Compound; Space group; System; Method; Remark; Result
InGa₂P₃; Pm; Se replacing P (Se_P) (site 6 of 6), 1 in 12; r²SCAN+D4+SOC; -; "calculated largest energy gap near the Fermi level 1.327 eV; calculated energy of the lowest unoccupied state relative to the highest occupied state 0.000 eV"
MgZnRhO4; Imma; Ir substituting for Rh, 1 in 4; r²SCAN+rVV10; -; "near-Fermi-level density of states (DOS, window half-width ≈ 0.4 eV) 0.332 states/eV per atom; spin polarization ratio near the Fermi energy -62.73 %; total spin moment per cell 3.996 μB; maximum local spin moment 0.842 μB"
ZrCo4Au; F-43m; neutral Au vacancy, 24-atom cell, from the pure elements; PET-OMat-S (machine-learned potential); -; defect formation enthalpy ΔHf 2.31 eV
HfAu₂; I4/mmm; neutral Au-on-Hf antisite defect (Au_Hf), 27-atom cell; r2SCAN meta-GGA; -; "mean outward relaxation of the nearest neighbours around the defect 0.035 Å; displacement d_max of the most displaced host atom 0.062 Å"
A15 Cr₃Ir; -; Co replacing Ir (Co_Ir), 25% Co; r2SCAN meta-GGA; -; "length of lattice vector a 4.574 Å; mean dopant-site bond length (CN = 12) 2.480 Å; relative change in volume per atom -2.405 %"
YLuCl₆; Fm-3m; -; GGA-PBEsol; -; formation energy per atom -2.26 eV atom⁻¹
NP-LaPdSn; -; -; HISS; -; near-Fermi-level density of states (DOS, window half-width ≈ 0.4 eV) 0.543 states/eV per atom
TaWO₄; Pmn2₁; -; DFT-LDA; doubtful: it includes the strain energy of another functional's geometry; formation energy per atom -2.66 eV atom⁻¹
GaAl5As4Sb2; P3m1; neutral As vacancy (site 3 of 4), 48-atom cell; GGA-PBEsol; doubtful; "total spin moment per cell 0.333 μB; maximum local spin moment 0.029 μB"
Tl₂HfCl₄IBr; Cm; -; HSE06 hybrid DFT; doubtful: it includes the strain energy of another functional's geometry; mixing enthalpy with respect to C2/m Tl₂HfCl₄Br₂ and C2/m Tl₂HfCl₄I₂ 0.906 meV/atom
Al₅NP₄; I-4; neutral vacancy on the Al sublattice (V_Al) (next to 4 P), 30-atom cell; BLYP+D3; doubtful; calculated largest energy gap near the Fermi level 0.976 eV
Au₈Cu₃; C2/m; neutral H interstitial (Hᵢ), 33-atom cell, Cu-rich; GGA-PBEsol; -; defect formation enthalpy ΔHf 0.50 eV
CdHgGeSiP₄; I-4; -; MACE-MPA-0+D3(BJ) (machine-learned potential); -; formation energy per atom -0.06 eV atom⁻¹
ReGa₃ (100); P4₂/mnm; 12.9 Å film; GGA-PBEsol; -; work function Φ 4.38 eV
Mn₂In₃; P4/m; -; GGA-PBEsol; not the ground state; net spin moment 1.22 μ_B/atom
Ti₅TaSb₂; P-4m2; neutral vacancy on the Ti sublattice (V_Ti) (site 2 of 2), 32-atom cell, from the pure elements; HSE06 hybrid DFT; doubtful: it includes the strain energy of another functional's geometry; defect formation enthalpy ΔHf 1.31 eV
W3Cr; Fm-3m; (110) surface, 8.7 Å film; r2SCAN meta-GGA; -; work function Φ 4.87 eV
HfNbAu (100); P4/nmm; 3.4 Å film; r2SCAN meta-GGA; -; "average distance from each atom to its closest neighbor 2.695 Å; separation of the film's two opposite outermost atomic planes 1.977 Å; minimum nearest-neighbour distance 2.662 Å"
TaPt₈; I4/mmm; -; GGA-PBEsol; -; "elastic stiffness constant C33 384.2 GPa; elastic stiffness constant C44 126.5 GPa; ν_VRH 0.345; polycrystalline longitudinal sound velocity 4.453 km s⁻¹; S-wave velocity of the polycrystalline material 2.167 km s⁻¹; Debye temperature (elastic) 292.9 K"
vanadyl phosphate; P4/nmm; freestanding sheet, 2 layers; TASK; -; calculated Eg (direct) 2.447 eV
scheelite-type hafnium germanate (101); -; 13.2 Å film; vdW-DF3-opt1; doubtful: it includes the strain energy of another functional's geometry; surface formation energy 1.91 J m⁻²
CaCo₂B₂N; I4/mmm; -; PET-OMat-S (machine-learned potential); -; lowest optical-branch frequency at the BZ center (negative for an imaginary mode) 173.8 cm-1
AuCuGa₂O₄; P-6m2; Ni replacing Cu (Ni_Cu), 1 in 4; GGA-PBEsol; -; "total spin moment per cell 1 μB; maximum local spin moment 0.628 μB"
La₈Ir₃Te₄Se; R-3m; -; r2SCAN meta-GGA; -; near-Fermi-level density of states (DOS, window half-width ≈ 0.4 eV) 0.691 states/eV per atom
Rb₂K₂Mg₄BiSb₃; I4mm; -; PBEsol0; doubtful: it includes the strain energy of another functional's geometry; mixing enthalpy with respect to P4mm RbKMg₂Bi₂ and P4mm RbKMg₂Sb₂ 0.517 meV/atom
Si₈C₅Ge₃; Cm; As replacing Ge (As_Ge) (site 1 of 3), 1 in 6; r2SCAN meta-GGA; -; ΔE_sub -0.03 eV
Pt3Al; P4/mbm; Ga substituting for Al, 1 in 8; r2SCAN meta-GGA; -; near-Fermi-level density of states (DOS, window half-width ≈ 0.4 eV) 0.512 states/eV per atom
VPd₅Cu₄; P4/mmm; -; GGA-PBEsol; -; net spin moment 0.14 μ_B/atom
Zr₃Se₄; P-1; -; GGA-PBEsol; -; near-Fermi-level density of states (DOS, window half-width ≈ 0.4 eV) 0.566 states/eV per atom
Ta2Ni2GeSi; Pmc21; -; r2SCAN meta-GGA; -; cell volume per atom 13.6 Å^3/atom
Ti5C3P2; R-3m; -; HSE06 hybrid DFT; -; near-Fermi-level density of states (DOS, window half-width ≈ 0.4 eV) 0.319 states/eV per atom
ZnBi₂MnO₆; R3; Hg replacing Zn (Hg_Zn), 1 in 4; TASK; -; "total spin moment per cell 12 μB; maximum local spin moment 3.085 μB"